compound	symmetry	case	method	remark	result
hexagonal SrPtSb	No. 187	(0001) in-plane biaxial strain of +1.5%	DFT (PBE)	-	theoretical E_gap 0.00 eV
monoclinic CoPt2Ni3	No. 8	(100) in-plane biaxial strain of +1.6%	MACE-MPA-0 (machine-learned potential)	-	mean atomic volume 13.0 Å^3/atom
rhombohedral Ag2Li3Cl4Br	No. 160	-	MACE-MPA-0 (machine-learned potential)	-	lowest optical phonon frequency at Γ (imaginary shown as negative) 13.64 cm⁻¹
MgCdSi	I-4m2	-	DFT (PBEsol)	-	formation enthalpy 0.29 eV per atom
orthorhombic SnSiO4	No. 65	-	DFT (PBE)	-	mean atomic volume 10.3 Å^3/atom
tetragonal V6PtPd	No. 123	(001) in-plane biaxial strain of -0.5%	DFT (PBE)	-	density of electronic states g(E) within roughly 0.2 eV on either side of the Fermi level 1.256 states/eV per atom; elastic strain energy 0.384 meV/atom; average of the two in-plane principal stresses (tension taken as positive) -0.902 GPa
orthorhombic AlPTe4	No. 23	-	DFT (PBEsol)	-	density of electronic states g(E) within roughly 0.2 eV on either side of the Fermi level 0.250 states/eV per atom
orthorhombic K2Ca2Cl5Br	No. 65	-	DFT (PBEsol)	-	formation enthalpy -2.21 eV per atom
trigonal Sr2ZrSnS6	No. 164	-	DFT (PBEsol)	-	theoretical density 4.022 g/cm³; mean nearest-neighbour (NN) spacing 2.651 Å; lattice parameter a 6.735 Å; unit-cell parameter c 6.069 Å; mean distance between the zirconium site and the 6 closest atoms 2.559 Å
ZrTiMoC	P-6m2	-	DFT (PBE)	-	density of electronic states g(E) within roughly 0.2 eV on either side of the Fermi level 0.918 states/eV per atom
monoclinic InGaAlAs3	No. 8	-	r2SCAN meta-GGA	-	hole effective mass (harmonic mean over directions) 0.160 m₀
chalcopyrite magnesium silicon nitride	No. 122	ε_[001] = -0.8%, uniaxial	HSE06 hybrid DFT	doubtful: it includes the strain energy of another functional's geometry	elastic strain energy -0.347 meV/atom
orthorhombic Pt2GeSi	No. 26	(001) in-plane biaxial strain of +1.5%	r2SCAN meta-GGA	-	longest Pt bond length in the first coordination shell 3.017 Å; out-of-plane strain normal to (001) -1.568 %
rhombohedral AgAlNCl	No. 160	-	DFT (PBE)	-	density of electronic states g(E) within roughly 0.2 eV on either side of the Fermi level 0.438 states/eV per atom
tetragonal Ba2HfMnO6	No. 123	-	r2SCAN meta-GGA	-	net magnetization 0.00 Bohr magnetons per atom
trigonal lanthanum scandium oxide (LaScO3)	No. 156	external pressure of 8 GPa	rSCAN	-	electron band mass 1.01 m₀